Simulation summary

Crystal & System & Functional & Remark & Energy relative to the most stable structure found for this film [meV per cation] \\
\hline
isolated slab with 5 metal-atom layers built from bulk ferroelectric Pca21 Hf0.5Zr0.5O2 in the (111) orientation & polar c axis, alternating Hf and Zr planes, under -1.5% biaxial strain, clean surfaces & r2SCAN+rVV10 & not checked against measurements; includes the effect of the field from its faces' net charge; it may have no barrier to the lower form; only metastable & 8 \\
a free-standing (100) film of 3 cation layers cut from monoclinic (P21/c) ZrO2 & bare & r2SCAN+rVV10 & not checked against measurements; it may have no barrier to the lower form; only metastable & 336 \\